DFT results

BaMnSbF in P4/nmm, (102) surface plane, outermost layer MnF, subsurface Sb | r²SCAN+rVV10 | outer atoms move out from slab middle (F) -0.10 Å | outer atoms move out from slab middle (Mn) -0.33 Å
HoPdGa in Pnma, (101) surface plane, outermost layer HoPd, subsurface Ho | r2SCAN | outer atoms move out from slab middle (Ho) -0.16 Å | outer atoms move out from slab middle (Pd) -0.35 Å
Ti<sub>4</sub>N<sub>5</sub> in I4/m, (001) surface plane, outermost layer Ti<sub>4</sub>N<sub>5</sub>, subsurface Ti<sub>4</sub>N<sub>5</sub> | r2SCAN | outer atoms move out from slab middle (Ti) -0.11 Å
melilite-type Ba<sub>2</sub>CoSi<sub>2</sub>O<sub>7</sub>, (101) surface plane, outermost layer O (out of SiO<sub>3</sub>), subsurface Ba, SiO<sub>2</sub> (out of SiO<sub>3</sub>) and Co | r²SCAN+U | outer atoms move out from slab middle (O) -0.16 Å